SnTiS$_{2}$Se$_{2}$ (P3m1), at 6 GPa by r²SCAN+rVV10 → lattice parameter a 3.549 angstrom, unit cell dimension c 22.35 angstrom, theoretical density 5.295 g/cm^3, mean nearest-neighbor separation 2.511 angstrom, shortest S nearest-neighbour distance 2.411 angstrom, longest S bond length in the first coordination shell 2.532 angstrom